First-principles data

Mn segregated to a substitutional site at the Σ5 (210)[001] STGB in fcc Cu (GB coverage of one Mn atom per 0.14 nm², uniaxial strain along the GB normal at 0 K with no lateral strain, 30-site bicrystal supercell, shortest dimension 3.6 Å, 12 Å between GBs, zero strain at the solute-free bicrystal length, positive in tension) was studied in RPBE, where its normal stress at 0% strain equals -2.6 GPa, its normal stress at 3% strain equals 1.8 GPa, its normal stress at 6% strain equals 5.5 GPa, its normal stress at 9% strain equals 8.6 GPa, its normal stress at 12% strain equals 11.1 GPa and its normal stress at 15% strain equals 13.0 GPa.